Computed values

α-alumina (R3̄c), carbon interstitial, defect charge 0, C1 point symmetry by RPBE at r2SCAN's lattice => d(C–O) at the defect 1.321 angstrom
adsorbate-free Ir (111) facet, C atom (bonded to O and W; one of 4 alike) of intact adsorbed W(CO)6, adsorbate coverage of 0.98 per nm² by r2SCAN+rVV10 (remark: at best metastable, as a reacted form is lower) => length of the C–O bond 1.14 angstrom, length of the C–W bond 2.07 angstrom, perpendicular height above the outermost heavy atom of the adsorbate-free substrate 3.0 angstrom
adsorbate-free Ru (0001) facet, C atom (in CO; bonded to O, and to Ru of the surface; one of 2 alike) of the adsorbed product of the step Co(C5H5)(CO)* → Co(C5H5)* + CO* (earlier: CoCp(CO)2 dissociates at its bond to CO), adsorbate coverage of 0.99 per nm² by r2SCAN+rVV10 (remark: not fully relaxed in its magnetic state; may be in another magnetic state; the product may have lower forms) => length of the C–O bond 1.15 angstrom, r(C_ads–Ru_surf) 1.87 angstrom, perpendicular height above the outermost heavy atom of the adsorbate-free substrate 2.0 angstrom
Mo(110)-(2×1) with 0.5 ML of O in threefold hollow sites, C atom (in C5O5W; bonded to O and W; one of 5 alike) of reacted W(CO)6 (split into C5O5W (on Mo and O) and CO (on Mo)), adsorbate coverage of 0.89 per nm² by r2SCAN+rVV10 (remark: other products may be lower) => length of the C–O bond 1.14 angstrom, length of the C–W bond 2.08 angstrom, perpendicular height above the outermost heavy atom of the adsorbate-free substrate 2.6 angstrom
bare InP(110) surface, C atom (bonded to O and 2 C; one of 2 alike) of intact adsorbed acetylacetone (enol), adsorbate coverage of 0.68 per nm² by r2SCAN+rVV10 => length of the C–O bond 1.27 angstrom, lower end of the C–C bond-length range 1.41 angstrom, upper end of the C–C bond-length range 1.48 angstrom, perpendicular height above the outermost heavy atom of the adsorbate-free substrate 2.3 angstrom
bare NiAl(110) surface, C atom (bonded to 2 O, and to Ni of the surface) of intact adsorbed CO2, adsorbate coverage of 1.08 per nm² by r2SCAN+rVV10 (remark: at best metastable, as a reacted form is lower) => length of the C–O bond 1.30 angstrom, r(C_ads–Ni_surf) 1.89 angstrom, perpendicular height above the outermost heavy atom of the adsorbate-free substrate 1.3 angstrom
alpha-quartz silica (P3₂21), carbon on the oxygen site adjacent to magnesium on the silicon site, defect charge 0, C1 point symmetry by RPBE at r2SCAN's lattice (remark: the ground state's spin is unsure) => d(C–O) at the defect 1.365 angstrom
c-indium oxide, carbon on the oxygen site adjacent to tungsten on the indium site, defect charge +3, C1 point symmetry by DFT (r2SCAN) => d(C–O) at the defect 1.520 angstrom, net μ_spin 0 Bohr magnetons
chlorine-passivated Si(100)-2×1 surface with a single Cl on every dimer atom, C atom (in C3H6O; bonded to O and 2 C, and to Si of the surface) of reacted acetone (inserted into a surface Si-Si bond), adsorbate coverage of 0.85 per nm² by r2SCAN+rVV10 (remark: other products may be lower) => length of the C–O bond 1.45 angstrom, lower end of the C–C bond-length range 1.51 angstrom, upper end of the C–C bond-length range 1.52 angstrom, r(C_ads–Si_surf) 1.90 angstrom, perpendicular height above the outermost heavy atom of the adsorbate-free substrate -0.3 angstrom
gaseous carbonyl sulfide (COS), C atom (bonded to O and S), isolated-molecule calculation by r2SCAN+rVV10 => length of the C–O bond 1.16 angstrom, length of the C–S bond 1.56 angstrom
bare β-Si3N4(0001), C atom (bonded to O, and to N and Si of the surface) of intact adsorbed CO, coverage 0.67 per nm² by r2SCAN+rVV10 (remark: the surface is metastable, as it has a lower form) => length of the C–O bond 1.34 angstrom, r(C_ads–N_surf) 1.33 angstrom, r(C_ads–Si_surf) 2.17 angstrom, perpendicular height above the outermost heavy atom of the adsorbate-free substrate 0.4 angstrom
bare TiN(100) surface, C atom (bonded to O and Ru, and to Ti of the surface) of intact adsorbed tricarbonyl(1,3-cyclohexadiene)ruthenium, adsorbate coverage of 0.86 per nm² by r2SCAN+rVV10 => length of the C–O bond 1.23 angstrom, length of the C–Ru bond 2.03 angstrom, r(C_ads–Ti_surf) 2.15 angstrom, perpendicular height above the outermost heavy atom of the adsorbate-free substrate 1.9 angstrom